Simulation summary

When Au3In2 [Fddd] is calculated with MS2, the density of states within about 0.2 eV of the Fermi level is 0.306 states/eV per atom.